Compound; Functional; Remark; Thermochemical threshold at 0 K [eV]
gas-phase dissociative ionization e⁻ + Hf(iPr)(NMe2)3 → Hf(iPr)(NMe2)2 + NMe2⁺ (rearranged) + 2 e⁻; PBE0-D3(BJ)//ωB97X-D3(BJ); not checked against measurements; 9.98